First-principles data

| Formula | Symmetry | Functional | Average energy of a set of vacancies [eV] |
|---|---|---|---|
| U3Co2Ni4 | P-1 | DFT (r2SCAN) | 1.11 |
| Y3Ni2Al9 | Immm | DFT (r2SCAN) | 1.34 |
| Cu2NiSc8 | C2/m | DFT (r2SCAN) | 1.48 |
| AlDyMn | Imma | DFT (r2SCAN) | 1.97 |